When monoclinic GeO8Si2Sn (space group P2/m, monoclinic) is calculated with DFT-HSE06, the calculated Eg (direct) is 4.533 eV. When tetragonal ordered In0.75Al0.25P (space group P-4m2, tetragonal) is calculated with WC (remark: doubtful: it includes the strain energy of another functional's geometry), the enthalpy of formation is -0.3 eV per atom. We ran HSE06+D3 on SF6 (space group Im-3m) (at 8 GPa) and found that its length of lattice vector a is 5.328 Å, its volumetric mass density is 3.206 g/cm3 and its mean nearest-neighbour distance is 1.549 Å. When SF6 (phase not stated) at ambient pressure is measured, the density is 2.51 g/cm³ (solid). We ran WC on cubic Ba3Y (space group Fm-3m, cubic) and found that its near-Fermi-level density of states (DOS, window half-width ≈ 0.2 eV) is 1.331 states/eV per atom and its mean Fermi velocity ⟨vF⟩ is 2.527 10⁵ m/s.